Computed values

SnB4S7 in Pmn2_1; DFT (r2SCAN); wavenumber of the highest-lying longitudinal polar phonon 773 cm-1
KPb2Br5 in I4/mcm; r2SCAN and r2SCAN+rVV10; wavenumber of the highest-lying longitudinal polar phonon 155 cm-1
C2H9N4NaO3S in P-1; r2SCAN and r2SCAN+rVV10; wavenumber of the highest-lying longitudinal polar phonon 3640 cm-1
rock-salt MnO in Fm-3m; r2SCAN+U and HSE06; wavenumber of the highest-lying longitudinal polar phonon 543 cm-1; vs experimental value: zone-centre LO phonon = 552 cm⁻¹ (infrared reflectivity oscillator fit)